r2SCAN ΔSCF on r2SCAN+rVV10 geometries predicts that a surface Ni atom (bonded to 6 Al and 3 Ni, and to C and Ni of the adsorbate; level with the adsorbate-free surface's top heavy atom; one of 2 alike) beside intact adsorbed Ni(CO)4 on bare (110) face of NiAl (coverage 1.08 × 10¹⁴ cm⁻²) (remark: its lab check passed, but had no case like this; partly dissociated, with a bond stretched by over 18%; at best metastable, as a reacted form is lower) has a Ni 2p3/2 core-level binding energy relative to E_F (calibrated against one experimental peak) of 853.70 eV, a Ni 2p3/2 chemical shift referenced to the substrate's own Ni 2p3/2 line of 0.83 eV, an initial-state contribution to the substrate-referenced nickel 2p3/2 binding-energy shift of 0.76 eV and a ΔBE_final(Ni 2p3/2) vs. substrate peak of 0.07 eV.